Calculated properties

H-terminated Si(100)-(2×1) (one H per dimer atom), band of the Si-Si stretch of Si bonded to three C and Si (mixed with the motion of the slab's own bonds; one mode per cell) at the reacting site after the step Si-H* + SiMe3Cl → Si-SiMe3* + HCl, cell area 1.2 nm² | PBEsol (remark: not checked against measurements; the product may have lower forms; less sure, as it couples to atoms that were held) | IIR per cell (E ⊥ surface) 0.1 km/mol